Simulation summary

Task: estimate the rev-vdW-DF2//r²SCAN+rVV10 result for the reaction Br* + H* → HBr(g) (recombinative desorption) at two top atoms that face each other across a trough (Ge-Br and Sn-H) on H-terminated Ge(110) except at the reaction site (slab model with a 1.36 nm² lateral cell) (remark: not checked against measurements).
Answer: reaction energy (to the separated products) 1.95 eV, reaction energy (to the adsorbed products, before desorption) 1.74 eV and desorption energy of the gaseous product 0.21 eV

Q: What does optB88-vdW//rev-vdW-DF2 give for the dissociation step *CHCHCCHCO → *CHCHCCH + *CO on the (100) facet of Ir (remark: not checked against measurements)?
A: The reaction energy (each species adsorbed separately) is -1.00 eV.

Task: estimate the rev-vdW-DF2//r²SCAN+rVV10 result for the etch step (*Si)2(*SiI)SiI → the surface without it + SiI2(g) (SiI2 leaving, with its neighbour's I) on Si(100)-(2×1), with one I on each dimer atom (1.18 nm² cell) (remark: not checked against measurements; for the first to leave a perfect terrace; includes the strain of a crowded layer; the product is barely a minimum).
Answer: reaction energy (to the adsorbed products, before desorption) 3.63 eV

Task: estimate the rev-vdW-DF2 on r²SCAN+rVV10 geometries result for the reaction B-O + H2 → B-H + H-O of one molecule with one B-O bond in amorphous Si30B8O72 (borosilicate glass, 4 B : 15 Si) (lowest among the bonds of this kind examined) (remark: the same calculation in r2SCAN+rVV10 missed its lab check on reaction energies; the glass is a bond-switching model).
Answer: reaction energy (from the free gas and the empty glass, negative if favourable) 0.36 eV

Task: estimate the RPBE//rev-vdW-DF2 result for the reaction C2H6* → 2 CH3* on Si-terminated Mo5Si3(110) (remark: not checked against measurements).
Answer: reaction energy (each species adsorbed separately) 0.22 eV

Q: What does RPBE//rev-vdW-DF2 give for the dissociation of adsorbed Hf(NH2)Br2 into adsorbed Hf(NH)Br2 and H on the Hf/N-terminated HfN(100) surface (remark: this method puts whole depositions too far uphill)?
A: The reaction energy (each species adsorbed separately) is -0.45 eV.

Q: What does RPBE//r²SCAN+rVV10 give for the reaction Ga(CH3)2* + H* → GaCH3* + CH4(g) (elimination from an adsorbed fragment; the group's CH3 leaves with the other site's H) at two bonded surface atoms (Ge-Ga(CH3)2 and Ge-H) on otherwise H-covered Ge(110) (1.36 nm² cell) (remark: not checked against measurements)?
A: The reaction energy (to the separated products) is -0.01 eV, the reaction energy (to the adsorbed products, before desorption) is 0.09 eV and the desorption energy of the gaseous product is -0.10 eV.

Task: estimate the RPBE//r²SCAN+rVV10 result for the ligand transfer F* + SiCl3(CH3) → Cl* + SiFCl2(CH3), which hands Cl to a top Al atom (originally bonded to 5 F) on alpha-AlF3 (01-12), 5-fold coordinated site (periodic surface cell, 1.92 nm² in area) (remark: not checked against measurements; the ligand ends on another atom).
Answer: reaction energy (from the separated reactants to the separated products) -0.03 eV and desorption energy of the gaseous product -0.83 eV